Simulation summary

| Crystal | Case | Method | Remark | Log10 of the rate constant of crossing the barrier in s⁻¹ (from the adsorbed state, 300 °C) | Log10 of the rate constant of crossing the barrier in s⁻¹ (from the adsorbed state, 400 °C) |
|---|---|---|---|---|---|
| hydroxylated α-cristobalite SiO2(101) with 4.9 single silanols per nm² | reaction O-Mn(iPr-amd)* + H2O → O-Mn(OH)* + HiPr-amd (co-reactant's ligand exchange; following O-H* + Mn(iPr-amd)2 → O-Mn(iPr-amd)* + HiPr-amd; the grafted Mn is bonded to one O and one OH of the surface; iPr-amd = N,N'-diisopropylacetamidinato), 1.63 nm² cell | transition-state theory on RPBE//r²SCAN+rVV10 | r2SCAN+rVV10 missed its lab check on barriers; a higher saddle may lie on the way; a lower path may exist; the saddle may be that of another motion | 11.7 | 12.2 |